PBEsol run on Ga2InAsSb2 in P3m1, trigonal, Te-on-Sb substitution (Te_Sb) (next to 1 Ga and 3 In), 1 in every 8 substituted finished: substitution energy = -0.19 eV
SevenNet-l3i5 (machine-learned potential) run on LaYAl6 in P-6m2 finished: bulk modulus = 68 GPa
MACE-MPA-0 (machine-learned potential) run on InAlP2 in Cm, monoclinic finished: volume = 23.6 Å³ per atom
r²SCAN run on SnPbS2 in P4/mmm, tetragonal, (110) facet, 5.8-Å-thick slab finished: electron affinity = 2.71 eV
PBEsol run on Y2ScInN4 in R3m, rhombohedral, (11-20) facet, 8.4-Å-thick slab finished: calculated smallest direct gap = 0.811 eV
SevenNet-l3i5 (machine-learned potential) run on Se2SiO6 in P2_1/c, monoclinic (remark: without LO-TO splitting) finished: top optical phonon = 829 cm⁻¹
PET-OMat-S (machine-learned potential) run on In3PAs2 in Imm2, orthorhombic, (010) facet, 6.4-Å-thick slab finished: surface energy = 0.49 J/m²
PBE+D3(BJ) run on Sb2InP3 in P-6m2, hexagonal, (11-20) facet, 9.2-Å-thick slab finished: work function = 4.37 eV
PBEsol run on rhombohedral BiFeO3 in R3c, rhombohedral, neutral missing Fe atom (v_Fe), periodic cell with 30 atoms finished: net spin moment of the cell = 0.003 μB, largest spin moment on one atom = 3.729 μB
r²SCAN run on In5AlP4As2 in P3m1, Si substituting for As (next to 4 In), 1 in 8 (remark: doubtful) finished: substitution energy = 1.70 eV
PBE0@PBE run on GeSiO4 in P2_1, monoclinic finished: calculated band gap = 7.15 eV
PET-OMat-S (machine-learned potential) run on GaSn in P63/mmc, (10-10) surface, 15.3 Å film finished: surface energy = 0.46 J/m²
EAM (force field) run on omega-phase Zr, (0001) facet, 11.4-Å-thick slab finished: surface energy = 1.68 J/m² [experiment: Zr (α (hcp), P63/mmc): mean surface energy 1.9 J/m²]
PBE+D3(BJ) run on MgZnO2 in Pmma, Al substituting for Zn, under +2% of biaxial strain in the (100) plane ({0001} on the underlying hexagonal axes), 25% Al finished: lattice constant a = 4.240 Å, lattice constant b = 3.559 Å, lattice constant c = 6.126 Å, mean distance from the doped site to its 5 nearest neighbours = 1.910 Å, change in volume per atom = -0.039 %
PBE+D3(BJ) run on ZnTiO2Cl2 in Pmm2, orthorhombic, 2D slab, 1 monolayer (remark: doubtful) finished: ionization potential = 7.41 eV
PET-OMat-S+D3(BJ) (machine-learned potential) run on K8Ag2Au2BiSb3 in Cm finished: shear modulus (Hill average) = 10.35 GPa, Young's modulus (Hill average) = 26.38 GPa, highest zone-centre vibration of the computed cell = 184.1 cm⁻¹, energy of mixing from K4AgAuSb2 and K4AgAuBi2 in the C2/m structure = 0.819 meV/atom
PW91 run on RuRhAl2 in P4/mmm, tetragonal, (110) facet, 6.3-Å-thick slab (remark: doubtful: it includes the strain energy of another functional's geometry) finished: surface energy = 2.11 J/m²
PBE run on TaNb2C3 in Immm, orthorhombic, (010) facet, 9.0-Å-thick slab finished: work function = 3.52 eV
AM05 run on Si4GeSn3 in P2, monoclinic finished: density of states within about 0.4 eV of the Fermi level = 0.061 states/eV per atom
r²SCAN run on HfZrC2 in R-3m, rhombohedral, +1% biaxial strain in the (0001) plane ({111} of the parent cubic lattice) finished: density of states within about 0.4 eV of the Fermi level = 0.132 states/eV per atom
PBEsol run on As15Te in P1, triclinic, middle dopant pair finished: shortest distance between the two Te atoms = 3.797 Å
PBE run on face-centered cubic Pd finished: Drude plasma energy (mean over directions) = 7.441 eV, resistivity times mean free path, ρλ (mean over directions) = 4.135 10⁻¹⁶ Ω m² [experiment: plasma energy 5.67 eV (from infrared Drude fit, optical)]
AM05 run on CuZnAl4 in I422, (100) surface, 12.4 Å film finished: work function = 4.11 eV
PBE run on Ti3Te4 in C2/m, monoclinic, (001) facet, 18.6-Å-thick slab finished: density of states within about 0.2 eV of the Fermi level = 0.923 states/eV per atom